{"formula": "CaAsP", "sg": "Pm", "xc": "r2SCAN meta-GGA", "remark": "doubtful: the cells may differ in a second way, such as a distortion that only some of them made, so their differences needn't come from the stated change", "bulk modulus [GPa]": 54}
{"formula": "K4CdP2", "sg": "R-3m, No. 166", "xc": "r2SCAN meta-GGA", "bulk modulus [GPa]": 18}
{"formula": "Ti5MnPt6", "sg": "Immm, No. 71", "xc": "DFT (PBEsol)", "bulk modulus [GPa]": 209}
{"formula": "Zr3FeAl3Si2", "sg": "P-62m, No. 189", "xc": "PET-OMat-S (machine-learned potential)", "bulk modulus [GPa]": 128}
{"formula": "Hf4TaNb3N4", "sg": "I4mm", "xc": "DFT (PBEsol)", "bulk modulus [GPa]": 227}
{"formula": "Mg3Ta2TiOs6", "sg": "Cmmm", "xc": "r2SCAN meta-GGA", "bulk modulus [GPa]": 204}
{"formula": "InB2P2As", "sg": "P3m1, No. 156", "xc": "DFT (PBEsol)", "bulk modulus [GPa]": 94}
{"formula": "K2Fe2AlGaH12", "sg": "C2", "xc": "SevenNet-l3i5+D3(BJ) (machine-learned potential)", "remark": "doubtful: it relaxed to a cell whose proportions differ from the given one's by over 8%", "bulk modulus [GPa]": 39}
{"formula": "V4Al3", "sg": "I4/mmm, No. 139", "xc": "SevenNet-l3i5 (machine-learned potential)", "bulk modulus [GPa]": 123}
{"formula": "ordered Cs0.5K0.5HBr2", "sg": "I422, No. 97", "xc": "DFT (PBEsol)", "bulk modulus [GPa]": 12}
{"formula": "Ta4C2SbAs", "sg": "P-6m2, No. 187", "xc": "DFT (PBEsol)", "bulk modulus [GPa]": 216}
{"formula": "ordered RuPdSb0.5As0.5", "sg": "P-4m2, No. 115", "xc": "HSE06 hybrid DFT", "bulk modulus [GPa]": 184}
{"formula": "La4Y4Bi3Sb", "sg": "I4mm, No. 107", "xc": "DFT (PBEsol)", "bulk modulus [GPa]": 58}
{"formula": "MgCuAgI4", "sg": "I-4, No. 82", "xc": "PBEsol+D3(BJ)", "bulk modulus [GPa]": 27}
{"formula": "SrCa2In4O9", "sg": "R32", "xc": "SevenNet-0+D3(BJ) (machine-learned potential)", "bulk modulus [GPa]": 127}
{"formula": "Fe3CoNi", "sg": "P4mm, No. 99", "xc": "SevenNet-0 (machine-learned potential)", "bulk modulus [GPa]": 152}
{"formula": "La2Ta2O5Se2", "sg": "I4/mmm, No. 139", "xc": "DFT (PBEsol)", "bulk modulus [GPa]": 125}
{"formula": "MnFePd2Ni4", "sg": "Pm, No. 6", "xc": "MACE-MPA-0 (machine-learned potential)", "bulk modulus [GPa]": 177}
{"formula": "TaMo3CN", "sg": "Imm2", "xc": "MACE-MPA-0 (machine-learned potential)", "bulk modulus [GPa]": 231}
{"formula": "FeCoNi2", "sg": "Pm, No. 6", "xc": "MACE-MPA-0 (machine-learned potential)", "remark": "doubtful: it relaxed to a cell whose proportions differ from the given one's by over 8%", "bulk modulus [GPa]": 186}
{"formula": "BaAl2Ga2O7", "sg": "P6_3/m, No. 176", "xc": "r2SCAN meta-GGA", "bulk modulus [GPa]": 160}
{"formula": "Ti2MoP2", "sg": "P4/mbm, No. 127", "xc": "PET-OMAD-S (machine-learned potential)", "bulk modulus [GPa]": 175}
{"formula": "CdHg2Se3", "sg": "Cmc2_1, No. 36", "xc": "r2SCAN meta-GGA", "bulk modulus [GPa]": 50}
{"formula": "Y3ScIn2N6", "sg": "Pmmm, No. 47", "xc": "SevenNet-l3i5 (machine-learned potential)", "bulk modulus [GPa]": 159}
{"formula": "TiTaCu", "sg": "P4/nmm", "xc": "DFT (PBEsol)", "bulk modulus [GPa]": 162}
{"formula": "Ba3Sr2CaO6", "sg": "P-62m", "xc": "SevenNet-0 (machine-learned potential)", "bulk modulus [GPa]": 72}
{"formula": "Ru2In3Pb", "sg": "Fmmm, No. 69", "xc": "PET-OMAD-S (machine-learned potential)", "bulk modulus [GPa]": 103}
{"formula": "SrAsP2", "sg": "Cm, No. 8", "xc": "MACE-MPA-0 (machine-learned potential)", "bulk modulus [GPa]": 48}
{"formula": "ordered Hf0.5Ti1.5Ga", "sg": "Pmc2_1, No. 26", "xc": "PET-OMAD-S (machine-learned potential)", "bulk modulus [GPa]": 114}
{"formula": "Rb2LiLuCl6", "sg": "Fm-3m", "xc": "MACE-MPA-0 (machine-learned potential)", "bulk modulus [GPa]": 20}
{"formula": "ordered Mg0.75Zn0.25Au", "sg": "P4/mmm, No. 123", "xc": "DFT (PBEsol)", "bulk modulus [GPa]": 102}
{"formula": "RbK2Tl3I6", "sg": "C2/m, No. 12", "xc": "r2SCAN meta-GGA", "bulk modulus [GPa]": 14}